Computed values

Q: What does DFT-PBEsol give for FeMoV2 in Pmma?
A: The near-Fermi-level density of states (DOS, window half-width ≈ 0.4 eV) is 0.894 states/eV per atom, the spin polarization near E_F is 13.24 %, the Hill-averaged shear modulus G_H is 97.39 GPa, the polycrystalline Young's modulus (Hill) is 257.3 GPa, the Γ-point frequency of the computational cell's topmost phonon branch is 316.6 cm-1 and the maximum local spin moment is 0.554 μB.

Q: What does HISS give for Ti_Zr in Ir6ZrHf in P4/mmm (1/4 substitution)?
A: The near-Fermi-level density of states (DOS, window half-width ≈ 0.4 eV) is 0.441 states/eV per atom.

Task: estimate the DFT-HSE06 result for Hf_Zr (site 1 of 2) in Co3ZrB2 in R-3m (1/6 substitution).
Answer: near-Fermi-level density of states (DOS, window half-width ≈ 0.4 eV) 0.282 states/eV per atom

Task: estimate the DFT-PBEsol result for a neutral Sc vacancy in ScHfAg4 in P4/mmm (24-atom cell).
Answer: near-Fermi-level density of states (DOS, window half-width ≈ 0.4 eV) 0.534 states/eV per atom

Task: estimate the vdW-DF3-opt2 result for As_S (site 3 of 4) in NbHf3S8 in P-3m1 (1/24 substitution).
Answer: near-Fermi-level density of states (DOS, window half-width ≈ 0.4 eV) 0.352 states/eV per atom

Task: estimate the DFT-HSE06 result for neutral Sc_In (13-fold site) in In3Sc2Sr in P4/mmm (simulation box of 24 atoms).
Answer: near-Fermi-level density of states (DOS, window half-width ≈ 0.4 eV) 0.659 states/eV per atom

Task: estimate the HSEsol result for Sn2TaS3Se3 in P3m1.
Answer: near-Fermi-level density of states (DOS, window half-width ≈ 0.4 eV) 0.193 states/eV per atom

Task: estimate the PBEsol+D3(BJ)-ATM result for Pt2YSrP2 in P-3m1.
Answer: near-Fermi-level density of states (DOS, window half-width ≈ 0.4 eV) 0.347 states/eV per atom

Task: estimate the DFT-PBEsol result for neutral V_Pd (14-fold site) in Cu4Pd8Y in C2/m (simulation box of 26 atoms).
Answer: near-Fermi-level density of states (DOS, window half-width ≈ 0.4 eV) 0.851 states/eV per atom

Task: estimate the r2SCAN+SOC result for Si_Ti in SnTi3 in Pm-3m (1/24 substitution).
Answer: near-Fermi-level density of states (DOS, window half-width ≈ 0.4 eV) 1.250 states/eV per atom

Task: estimate the DFT-PBEsol result for Ni_Li in β-PbLi in Pm-3m (25% Ni-doped).
Answer: near-Fermi-level density of states (DOS, window half-width ≈ 0.4 eV) 0.424 states/eV per atom

Task: estimate the mBEEF result for Pb_Ga in GaLa in C2/c (1/14 substitution).
Answer: near-Fermi-level density of states (DOS, window half-width ≈ 0.4 eV) 0.898 states/eV per atom

Task: estimate the DFT-PBEsol result for Cl_C (site 4 of 7) in NbTa3Hf3C7 in P1 (1/14 substitution).
Answer: near-Fermi-level density of states (DOS, window half-width ≈ 0.4 eV) 0.293 states/eV per atom

Q: What does MN12-SX give for neutral Kr_i in ZrMg3 in P4/mmm (simulation box of 48 atoms)?
A: The near-Fermi-level density of states (DOS, window half-width ≈ 0.4 eV) is 0.485 states/eV per atom.

Q: What does DFT-r2SCAN give for Ga substituting for Al in La3Al2 in P4/mbm (25% Ga)?
A: The near-Fermi-level density of states (DOS, window half-width ≈ 0.4 eV) is 1.081 states/eV per atom.

Task: estimate the DFT-PBEsol result for neutral Ar_i in Ru2ScP2 in I4/mmm (simulation box of 25 atoms).
Answer: near-Fermi-level density of states (DOS, window half-width ≈ 0.4 eV) 0.391 states/eV per atom

Q: What does DFT-PBEsol give for GaPdSr in P-62m?
A: The near-Fermi-level density of states (DOS, window half-width ≈ 0.4 eV) is 0.518 states/eV per atom.

Task: estimate the optB88-vdW result for Hf_Mg in spinel V2MgO4 in Fd-3m (1/4 substitution) (remark: not the ground state).
Answer: near-Fermi-level density of states (DOS, window half-width ≈ 0.4 eV) 0.539 states/eV per atom, spin polarization near E_F 85.39 %, total spin magnetic moment of the cell 17.81 μB and maximum local spin moment 2.074 μB

Q: What does vdW-DF2 give for Cu21SiGe2 in Immm?
A: The near-Fermi-level density of states (DOS, window half-width ≈ 0.4 eV) is 0.276 states/eV per atom.

Task: estimate the SOGGA11 result for neutral V_Zn (next to 8 La, 2 Pt and 4 Zn) in Zn5PtLa6 in C2/m (simulation box of 36 atoms).
Answer: near-Fermi-level density of states (DOS, window half-width ≈ 0.4 eV) 0.914 states/eV per atom

Task: estimate the BEEF-vdW result for Co_Pt (site 2 of 4) in SnPt9Zr2 in P4/mmm (1/18 substitution).
Answer: near-Fermi-level density of states (DOS, window half-width ≈ 0.4 eV) 0.334 states/eV per atom, spin polarization near E_F -29.28 %, total spin magnetic moment of the cell 1.006 μB and maximum local spin moment 1.057 μB

Task: estimate the revTPSS result for AgTi15C16 in Im-3m.
Answer: near-Fermi-level density of states (DOS, window half-width ≈ 0.4 eV) 0.205 states/eV per atom

Task: estimate the rVV10 result for WC-type ruthenium monoboride.
Answer: near-Fermi-level density of states (DOS, window half-width ≈ 0.4 eV) 0.333 states/eV per atom

Task: estimate the DFT-HSE06 result for a neutral Au vacancy in MgPtPdAu in Pmmm (32-atom cell).
Answer: near-Fermi-level density of states (DOS, window half-width ≈ 0.4 eV) 0.364 states/eV per atom

Q: What does DFT-r2SCAN give for Ga5PtRh4 in P4/mmm?
A: The near-Fermi-level density of states (DOS, window half-width ≈ 0.4 eV) is 0.322 states/eV per atom.

Task: estimate the HISS result for Sn_Al (10-fold site) in AlLa in Cmcm (1/16 substitution).
Answer: near-Fermi-level density of states (DOS, window half-width ≈ 0.4 eV) 0.492 states/eV per atom

Task: estimate the DFT-PBEsol result for Ni_Cu (site 3 of 4) in Cu9PdRh2 in P4/mmm (1/36 substitution).
Answer: near-Fermi-level density of states (DOS, window half-width ≈ 0.4 eV) 0.787 states/eV per atom

Q: What does r2SCAN+D3(BJ)-ATM give for Rh3Mg3Ge in R-3m?
A: The near-Fermi-level density of states (DOS, window half-width ≈ 0.4 eV) is 0.203 states/eV per atom.

Task: estimate the DFT-HSE06 result for Mg_Ru in ruthenium diboride (RuB2) in Pmmn (1/8 substitution).
Answer: near-Fermi-level density of states (DOS, window half-width ≈ 0.4 eV) 0.156 states/eV per atom

Task: estimate the DFT-HSE06 result for Sn_In in silver indium diselenide (AgInSe2) in R-3m (1/7 substitution).
Answer: near-Fermi-level density of states (DOS, window half-width ≈ 0.4 eV) 0.092 states/eV per atom

Task: estimate the DFT-r2SCAN result for Ga2InY5 in I4/mcm.
Answer: near-Fermi-level density of states (DOS, window half-width ≈ 0.4 eV) 0.833 states/eV per atom

Q: What does DFT-r2SCAN give for Si_Al (next to 6 Al, 6 Ni and 2 Pt) in Al3Ni2Pt in Pmmm (1/12 substitution)?
A: The near-Fermi-level density of states (DOS, window half-width ≈ 0.4 eV) is 0.382 states/eV per atom.